First-principles data

At the r2SCAN+rVV10 level, Mg2GeSiAs4 [No. 82] shows a ΔH_f of -0.38 eV per atom.
At the r2SCAN meta-GGA level, the radium zirconium titanium oxide Ra4Zr3TiO12 [No. 123] shows a ΔH_f of -3.45 eV per atom.
According to r2SCAN meta-GGA, the holmium iridium oxide Ho6IrO12 [No. 148] has a ΔH_f of -3.30 eV per atom.
At the r2SCAN+D4 level, the zirconium boride ZrB [No. 166] shows a ΔH_f of -0.77 eV per atom.
At the r2SCAN+rVV10 level, the strontium zirconium oxide SrZrO3 [No. 63] shows a ΔH_f of -3.65 eV per atom. Experiment gives SrZrO3 (Pnma) a formation enthalpy of -1767.3 kJ/mol (298 K).
At the r2SCAN+rVV10 level, the cobalt germanide Co2Ge [No. 62] shows a ΔH_f of -0.02 eV per atom.
At the HSE06 hybrid DFT level, the indium aluminum phosphide InAl2P3 [No. 9] shows a ΔH_f of -0.60 eV per atom.
According to r2SCAN meta-GGA, Nb3Mo2Ru [Cmmm] has a ΔH_f of -0.23 eV per atom.
According to r2SCAN meta-GGA, the cesium telluride Cs2Te3 [No. 36] has a ΔH_f of -0.92 eV per atom.
According to r2SCAN meta-GGA, the cesium rubidium phosphide Cs6RbP [No. 15] has a ΔH_f of -0.15 eV per atom.
At the r2SCAN meta-GGA level, NaNi4H7 [I4/mmm] shows a ΔH_f of -0.09 eV per atom.
According to r2SCAN meta-GGA, SbSiTe3 [R-3] has a ΔH_f of -0.15 eV per atom.
According to r2SCAN meta-GGA, Tm3Ir intermetallic [No. 62] has a ΔH_f of -0.71 eV per atom.
According to r2SCAN meta-GGA, the zirconium rhodium oxide Zr3RhO [No. 63] has a ΔH_f of -1.55 eV per atom.
According to r2SCAN+rVV10, the potassium barium antimonide KBaSb [No. 189] has a ΔH_f of -0.97 eV per atom.
According to r2SCAN meta-GGA, the scandium niobium phosphide ScNbP [No. 62] has a ΔH_f of -1.16 eV per atom.
At the r2SCAN+rVV10 level, the strontium tantalum oxide SrTa4O11 [No. 182] shows a ΔH_f of -3.26 eV per atom.
At the r2SCAN meta-GGA level, Pm5Ag3 intermetallic [No. 140] shows a ΔH_f of -0.17 eV per atom.
According to r2SCAN+rVV10, Y2MoTe3O12 [No. 62] has a ΔH_f of -2.25 eV per atom.
At the r2SCAN meta-GGA level, the lanthanum manganese germanide LaMn2Ge2 [No. 139] shows a ΔH_f of -0.65 eV per atom.
At the r2SCAN meta-GGA level, Tc2Al intermetallic [No. 139] shows a ΔH_f of -0.46 eV per atom.
According to r2SCAN meta-GGA, V2OF5 [No. 1] has a ΔH_f of -3.16 eV per atom.
According to HSE06 hybrid DFT, AgGa3As2Se2 [P-4m2] has a ΔH_f of -0.50 eV per atom.
At the r2SCAN meta-GGA level, the magnesium cadmium selenide Mg2Cd3Se5 [No. 119] shows a ΔH_f of -1.04 eV per atom.